First-principles data

Q: What does HSE06-D3(BJ)//r2SCAN+rVV10 give for the etch step (*O)SiF3 + HCl(g) + NH3(g) → *OH + NH3(g) + SiClF3(g) (HCl breaking the last Si-O back bond, with NH3 as the proton's relay; once the site has reacted with 2 HF) on α-cristobalite SiO2(101) with 4.9 single silanols per nm² (1.63 nm² cell) (remark: not checked against measurements; a better way to the gas may need less)?
A: The E(both gaseous products desorbed) − E(both adsorbed) is 1.14 eV.